When LaPt2Tl (P63/mmc) is calculated with DFT (r2SCAN), the volume is 22.5 Å³ per atom.

When Y3Ni2Zn2Si4 (C2/m) is calculated with DFT (r2SCAN), the volume is 16.8 Å³ per atom.

We ran r2SCAN+U on orthorhombic MgMnTiO4 (Imma, no. 74) and found that its volume is 11.1 Å³ per atom.

When rhombohedral Co3Fe2GeO8 (R3m, no. 160) is calculated with r2SCAN+U, the mass density is 5.54 g/cm³ and the ΔE vs. competing phases is 10 meV atom⁻¹.

When NaAuBr4 (P-1) is calculated with r2SCAN+rVV10, the magnetic moment is 0.00 μB per atom.

We ran DFT (r2SCAN) on CoCu2 (P-3m1) (remark: the magnetic order is undecided) and found that its largest site-resolved magnetic moment is 1.91 Bohr magnetons, its spontaneous magnetization is 0.62 T, its spin polarization ratio at the Fermi energy (absolute value) is 33 % and its energy of the lowest non-ferromagnetic order relative to the ferromagnetic state is 1 meV per magnetic atom.

We ran DFT (r2SCAN) on Heusler ScCu2Ga and found that its ΔEf is -0.40 eV atom⁻¹.

When rhombohedral Rb3Cu3Sb2 (R-3m, no. 166) is calculated with hybrid DFT (HSE06), the volume is 32.2 Å³ per atom.